Calculations on the aqueous conversion of [Mn(HO2)(H2O)5]⁺ (octahedral, sextet, ligand bound by 1 O, protonated at O) to [Mn(H2O2)(OH)(H2O)3]⁺ (trigonal bipyramidal, sextet, ligand bound by 1 OH, protonated at O and coordinated O) (balanced by liquid water; ligand, in any protonation state: peroxide) with r²SCAN-D4/SMD//B3LYP-D4 with no outer waters (remark: not checked against measurements) yield a standard Gibbs energy change at 25 °C of 17.1 kJ/mol.

With ωB97M-V/SMD//B3LYP-D4 with 12 explicit outer waters and a learned potential's vibrations, we obtain for the aqueous conversion of [NiCl3(OH)(H2O)2]²⁻ (octahedral, triplet) to [NiCl3(OH)]²⁻ (tetrahedral, triplet) (balanced by liquid water) (remark: not checked against measurements; unsure by about 10 kJ/mol; a species may have a lower form) a standard Gibbs energy change at 25 °C of 20.0 kJ/mol.

Calculations on the aqueous conversion of [RuF3(OH)(H2O)2] (octahedral, triplet) to [RuF3(OH)(H2O)2] (octahedral, singlet) with PBE0-D3(BJ)/SMD//B3LYP-D4 with no outer waters (remark: not checked against measurements) yield a standard Gibbs energy change at 25 °C of 84.4 kJ/mol.

Calculations on the aqueous conversion of [Cu(C3H4N2)(H2O)3]⁺ (roughly seesaw, singlet, ligand bound by 1 ring N, protonated at ring N) to [Cu(C3H4N2)(H2O)2]⁺ (T-shaped, singlet, ligand bound by 1 ring N, protonated at ring N) (balanced by liquid water; ligand, in any protonation state: pyrazole) with r²SCAN-D4/SMD//B3LYP-D4 with no outer waters (remark: not checked against measurements) yield a standard Gibbs energy change at 25 °C of -5.3 kJ/mol.

Calculations on the aqueous conversion of [VO(H2O2)(O2)(H2O)3]⁺ (distorted pentagonal bipyramidal, singlet, ligand bound by 2 O and 1 OH, protonated at O and coordinated O) to [VO(H2O2)(O2)(H2O)2]⁺ (pentagonal pyramidal, singlet, ligand bound by 2 O and 1 OH, protonated at O and coordinated O) (balanced by liquid water; ligand, in any protonation state: peroxide) with LC-ωPBE-D3(BJ)/SMD//B3LYP-D4 with no outer waters (remark: not checked against measurements) yield a standard Gibbs energy change at 25 °C of 5.3 kJ/mol.

With ωB97M-V/SMD//B3LYP-D4 with no outer waters, we obtain for the aqueous conversion of [Sb(C4H3O6)(OH)]⁻ (distorted trigonal pyramidal, singlet, ligand bound by 1 alcohol O and 1 carboxyl O, protonated at alcohol O) to [Sb(C4H3O6)(OH)(H2O)]⁻ (seesaw, singlet, ligand bound by 1 alcohol O and 1 carboxyl O, protonated at alcohol O) (balanced by liquid water; ligand, in any protonation state: L-tartrate) (remark: not checked against measurements) a standard Gibbs energy change at 25 °C of 6.6 kJ/mol.

Calculations on the aqueous conversion of [Ni(C7H4O3)(H2O)4] (octahedral, triplet, ligand bound by 1 carboxyl O and 1 phenolic O) to [Ni(C7H5O3)(OH)(H2O)4] (octahedral, triplet, ligand bound by 1 carboxyl O, protonated at phenolic O) (balanced by liquid water; ligand, in any protonation state: salicylate) with PBE0-D3(BJ)/SMD//B3LYP-D4 with no outer waters (remark: not checked against measurements) yield a standard Gibbs energy change at 25 °C of 26.7 kJ/mol.

With ωB97M-V/SMD//B3LYP-D4 with no outer waters, we obtain for the aqueous conversion of [Ti(H2NSO3)(OH)3(H2O)2] (distorted octahedral, singlet, ligand bound by 1 amide N) to [Ti(H2NSO3)(OH)3(H2O)] (octahedral, singlet, ligand bound by 1 amide N and 1 sulfuryl O) (balanced by liquid water; ligand, in any protonation state: sulfamate) (remark: not checked against measurements) a standard Gibbs energy change at 25 °C of -9.4 kJ/mol.

Calculations on the aqueous conversion of [Ti(C8H5O4)(OH)3(H2O)2] (distorted octahedral, singlet, ligand bound by 1 carboxyl O, protonated at carboxyl O) to [Ti(C8H5O4)(OH)3(H2O)] (octahedral, singlet, ligand bound by 2 carboxyl O, protonated at carboxyl O) (balanced by liquid water; ligand, in any protonation state: phthalate) with ωB97M-V/SMD//B3LYP-D4 with no outer waters (remark: not checked against measurements) yield a standard Gibbs energy change at 25 °C of -7.9 kJ/mol.

With PBE0-D3(BJ)/SMD//B3LYP-D4 with no outer waters, we obtain for the aqueous conversion of [ZrCl3(H2O)4]⁺ (pentagonal bipyramidal, singlet) to [ZrCl3(H2O)5]⁺ (dodecahedral, singlet) (balanced by liquid water) (remark: not checked against measurements) a standard Gibbs energy change at 25 °C of 14.7 kJ/mol.

With ωB97M-V/SMD//B3LYP-D4 with no outer waters, we obtain for the aqueous conversion of [Co(C4H4O6)(H2O)4]⁺ (octahedral, singlet, ligand bound by 1 alcohol O and 1 carboxyl O, protonated at alcohol O and carboxyl O) to [Co(C4H4O6)(H2O)3]⁺ (octahedral, singlet, ligand bound by 1 alcohol OH and 2 carboxyl O, protonated at alcohol O and coordinated alcohol O) (balanced by liquid water; ligand, in any protonation state: L-tartrate) (remark: not checked against measurements) a standard Gibbs energy change at 25 °C of 13.5 kJ/mol.

Calculations on the aqueous conversion of [MoO2(C6H5O)(OH)(H2O)2] (distorted octahedral, singlet, ligand bound by 1 phenolic O) to [MoO2(C6H6O)(OH)2] (trigonal bipyramidal, singlet, ligand bound by 1 phenolic OH) (balanced by liquid water; ligand, in any protonation state: phenolate) with r²SCAN-D4/SMD//B3LYP-D4 with no outer waters (remark: not checked against measurements) yield a standard Gibbs energy change at 25 °C of 11.6 kJ/mol.

Calculations on the aqueous conversion of [Bi(C2H3N3)(OH)(H2O)4]²⁺ (pentagonal pyramidal, singlet, ligand bound by 1 ring N, protonated at ring N) to [Bi(C2H3N3)(OH)(H2O)3]²⁺ (square pyramidal, singlet, ligand bound by 1 ring N, protonated at ring N) (balanced by liquid water; ligand, in any protonation state: 1,2,4-triazole) with ωB97M-V/SMD//B3LYP-D4 with no outer waters (remark: not checked against measurements) yield a standard Gibbs energy change at 25 °C of -3.3 kJ/mol.

Calculations on the aqueous conversion of [ScF3(H2O)3] (octahedral, singlet) to [ScF3(H2O)2] (trigonal bipyramidal, singlet) (balanced by liquid water) with LC-ωPBE-D3(BJ)/SMD//B3LYP-D4 with no outer waters (remark: not checked against measurements) yield a standard Gibbs energy change at 25 °C of 13.0 kJ/mol.

Calculations on the aqueous conversion of [BaCl(H2O)7]⁺ (distorted dodecahedral, singlet) to [BaCl(H2O)6]⁺ (pentagonal bipyramidal, singlet) (H₂O(l) used to balance the equation) with LC-ωPBE-D3(BJ)/SMD//B3LYP-D4 with no outer waters (remark: not checked against measurements) yield a standard Gibbs energy change at 25 °C of -2.2 kJ/mol.

Calculations on the aqueous conversion of [Ge(C2H2O3)(OH)2(H2O)] (trigonal bipyramidal, singlet, ligand bound by 1 alcohol O and 1 carboxyl O) to [Ge(C2H3O3)(OH)3] (tetrahedral, singlet, ligand bound by 1 alcohol O, protonated at carboxyl O) (balanced by liquid water; ligand, in any protonation state: glycolate) with LC-ωPBE-D3(BJ)/SMD//B3LYP-D4 with no outer waters (remark: not checked against measurements) yield a standard Gibbs energy change at 25 °C of 7.1 kJ/mol.